Computed values

- Au$_{8}$Zn$_{2}$Cd (No. 12): DFT-r2SCAN formation energy from the elements -0.15 eV/atom
- CaCu$_{2}$Al (No. 166): MACE-MPA-0 (machine-learned potential) formation energy from the elements -0.26 eV/atom
- RbYIn2I6 (R3): DFT-PBEsol formation energy from the elements -1.21 eV/atom
- MgTaPd$_{6}$ (No. 123): BLYP formation energy from the elements -0.56 eV/atom
- ordered MgS$_{0.8}$Te$_{0.2}$ (No. 82): DFT (LDA) formation energy from the elements -1.42 eV/atom
- CuCoRhF$_{6}$ (No. 149): rSCAN (remark: doubtful: it includes the strain energy of another functional's geometry) formation energy from the elements -1.75 eV/atom
- Sr3BiO6 (R-3): MACE-MPA-0 (machine-learned potential) formation energy from the elements -2.18 eV/atom
- BaPbHgO$_{2}$Br$_{2}$ (No. 8): DFT (LDA) (remark: doubtful: it includes the strain energy of another functional's geometry) formation energy from the elements -1.71 eV/atom
- MgCoSn2 (Cmcm): DFT (LDA) formation energy from the elements -0.13 eV/atom
- CuCoSnS4 (Imma): DFT (LDA) (remark: doubtful: it includes the strain energy of another functional's geometry) formation energy from the elements -0.54 eV/atom
- V$_{3}$Ru$_{2}$ (No. 123): DFT-r2SCAN (remark: doubtful: it includes the strain energy of another functional's geometry) formation energy from the elements -0.31 eV/atom
- Mn$_{2}$Fe$_{5}$Pd (No. 99): DFT-PBEsol formation energy from the elements 0.07 eV/atom
- Gd$_{3}$Pb$_{7}$ (No. 65): DFT-PBEsol formation energy from the elements -0.43 eV/atom
- Co$_{2}$In$_{3}$ (No. 164): DFT-PBEsol formation energy from the elements 0.02 eV/atom
- Co2Ni2GeSi (P4mm): DFT-r2SCAN (remark: doubtful) formation energy from the elements -0.17 eV/atom
- ordered Ga$_{0.8}$Al$_{0.2}$As$_{0.4}$Sb$_{0.6}$ (No. 44): DFT (LDA) (remark: doubtful: it includes the strain energy of another functional's geometry) formation energy from the elements -0.20 eV/atom